{"formula": "clean TiN(100) surface", "case": "one impact of a neutral 25 eV Ar atom, polar angle 0°, impact parameter 1.08 Å relative to the outermost N and 1.12 Å relative to Ti 0.2 Å below the top, 0 K, depth referenced to the highest host atom (negative above)", "xc": "r²SCAN molecular dynamics", "remark": "one trajectory, not a mean", "change in potential energy ΔU at t = 38.5 fs [eV]": 12.75, "change in potential energy ΔU at t = 65.5 fs [eV]": 16.90, "change in potential energy ΔU at t = 88 fs [eV]": 16.94, "change in potential energy ΔU at t = 107.6 fs [eV]": 13.94, "change in potential energy ΔU at t = 140.7 fs [eV]": 9.56, "change in potential energy ΔU at t = 158.7 fs [eV]": 9.13}
{"formula": "reconstructed bare monoclinic HfO2(001) with O then replaced by S at 11.4 per nm²", "case": "recoil ejection of Hf from the surface, outward normal kick of 21.3 eV, Hf site with 2 Hf-O and 5 Hf-S bonds to the surface, 1.36 Å down from the uppermost atom, 1.06 nm² surface cell at 0 K, one trajectory", "xc": "r²SCAN molecular dynamics", "change in potential energy ΔU at t = 89.97 fs [eV]": 8.97, "change in potential energy ΔU at t = 108.99 fs [eV]": 11.51, "change in potential energy ΔU at t = 129.56 fs [eV]": 13.43, "change in potential energy ΔU at t = 161.64 fs [eV]": 14.06, "change in potential energy ΔU at t = 260.75 fs [eV]": 12.59, "change in potential energy ΔU at t = 319.02 fs [eV]": 14.32}
{"formula": "F/Si(100) at a coverage of 13.5 atoms/nm² (starting from the clean p(2×2) buckled-dimer surface)", "case": "one impact of a neutral 25 eV Cl atom, incidence along the normal, b = 1.30 Å to F at height 0.8 Å above the top and b = 1.50 Å to F at height 0.6 Å above the top, aimed 0.1 Å from the highest Si atom, slab at 0 K, depths referenced to the host's highest atom, positive below, negative above", "xc": "r²SCAN molecular dynamics", "remark": "one trajectory, not a mean", "change in potential energy ΔU at t = 0.8 fs [eV]": -0.18, "change in potential energy ΔU at t = 6.1 fs [eV]": -0.14, "change in potential energy ΔU at t = 11.5 fs [eV]": 0.69, "change in potential energy ΔU at t = 17 fs [eV]": 4.67, "change in potential energy ΔU at t = 23.2 fs [eV]": 13.07, "change in potential energy ΔU at t = 27.9 fs [eV]": 7.96}